SrNbO$_3$ [P4/mbm, #127] by PBE => electronic density of states near the Fermi level (within about 0.2 eV) 0.260 states/eV per atom
PdNiSi$_2$ [Pmn2$_1$, #31] by PBE => electronic density of states near the Fermi level (within about 0.2 eV) 0.293 states/eV per atom
B$_3$NAsSb [P3m1, #156] by PBE => electronic density of states near the Fermi level (within about 0.2 eV) 0.104 states/eV per atom
La$_2$FeAlO$_6$ [P4/mmm, #123] by PBEsol => electronic density of states near the Fermi level (within about 0.2 eV) 0.269 states/eV per atom, spin polarization near E$_F$ -56.59 %
TiZrN$_2$ [P$\bar{6}$m2, #187] by PBE => electronic density of states near the Fermi level (within about 0.2 eV) 0.289 states/eV per atom
ZrMoCN [P3m1], +1.12% shear strain between [11-20] and [1-100] by vdW-DF-cx => electronic density of states near the Fermi level (within about 0.2 eV) 0.701 states/eV per atom, mean Fermi velocity ⟨v$_F$⟩ 3.197 10⁵ m/s, E$_{strained}$ − E$_{unstrained}$ 0.686 meV per atom, shear stress 1.676 GPa
BaAl$_2$SnO$_6$ [P4/mmm, #123] by PBEsol (remark: doubtful) => electronic density of states near the Fermi level (within about 0.2 eV) 0.186 states/eV per atom
K$_2$PbSiTe$_4$ [C2/m, #12], -1.5% (001) biaxial strain by PBE => electronic density of states near the Fermi level (within about 0.2 eV) 0.498 states/eV per atom, E$_{strained}$ − E$_{unstrained}$ 2.336 meV per atom, mean biaxial stress (tension positive) -0.709 GPa
CrMoN$_2$ [P$\bar{3}$m1, #164], +1% (10$\bar{1}$0) biaxial strain by LDA (remark: doubtful) => electronic density of states near the Fermi level (within about 0.2 eV) 0.697 states/eV per atom, mean Fermi velocity ⟨v$_F$⟩ 4.276 10⁵ m/s
Co2SSb2O [Pm] by LDA (remark: doubtful) => electronic density of states near the Fermi level (within about 0.2 eV) 0.243 states/eV per atom
Pb$_4$GeSn$_3$ [P2, #3] by MS2 => electronic density of states near the Fermi level (within about 0.2 eV) 0.189 states/eV per atom
NiAs-type titanium monosulfide by r²SCAN => electronic density of states near the Fermi level (within about 0.2 eV) 0.631 states/eV per atom, mean Fermi velocity ⟨v$_F$⟩ 2.706 10⁵ m/s
In$_2$AsN [P$\bar{4}$m2, #115], -1% (001) biaxial strain by PBEsol (remark: doubtful) => electronic density of states near the Fermi level (within about 0.2 eV) 0.180 states/eV per atom
Pt4BC [I4/mmm] by TPSS => electronic density of states near the Fermi level (within about 0.2 eV) 0.316 states/eV per atom
4H-Ag [P63/mmc], started as P63/mmc by LDA => electronic density of states near the Fermi level (within about 0.2 eV) 0.278 states/eV per atom
Sn$_3$Zn$_3$As$_4$ [P$\bar{4}$2m, #111], under an applied pressure of 1 GPa by PBE (remark: doubtful) => electronic density of states near the Fermi level (within about 0.2 eV) 0.251 states/eV per atom